Ge(111) slab, 16.4 Å film, hydrogen-capped; GGA-PBE (remark: doubtful: it includes the strain energy of another functional's geometry); γ (relative to bulk and molecular H2): 0.206 J m⁻²